According to GGA-PBEsol, the band of the Al-O stretch of O bonded to Al and two Hf (mixed with the skeletal bend at Hf bonded to six O; one mode per cell) at the reacting site after the step O-H* + AlEt3 → O-AlEt2* + C2H6 on hydroxylated (-111) surface of monoclinic HfO2 with 2.3 terminal OH/nm² and 2.3 bridging OH/nm² (1.3 nm² cell) (remark: not checked against measurements; the product may have lower forms) has an infrared intensity (per cell, field normal to the surface) of 96 km/mol. At the RPBE//r²SCAN+rVV10 level, the reaction Si-O-H* + GaMe3 → Si-O-GaMe2* + CH4 (next cycle's ligand exchange; following O-H* + SiCl4 → O-SiCl3* + HCl and then O-SiCl3* + H2O → O-SiCl2(OH)* + HCl and then O-SiCl2(OH)* + H2O → O-SiCl(OH)2* + HCl and then O-SiCl(OH)2* + H2O → O-Si(OH)3* + HCl; the grafted Si is bonded to one O of the surface) on OH-terminated α-cristobalite SiO2(101) with 4.9 OH nm⁻² as single silanols (1.63 nm² cell) (remark: r2SCAN+rVV10 missed its lab check on barriers) shows an activation barrier (from the adsorbed state) of 0.71 eV, a transition-state energy (relative to the separated reactants) of 0.79 eV, a reverse barrier (from the adsorbed products) of 1.52 eV and an overall barrier (largest rise from any state to a later one, desorption included) of 0.79 eV.